K$_2$PtS$_2$ (Immm) | HSE06 | calculated E$_g$^dir 3.05 eV
SrCu2CdCl6 (P312) | r²SCAN+D3 | magnetic moment 0.0 μ_B/atom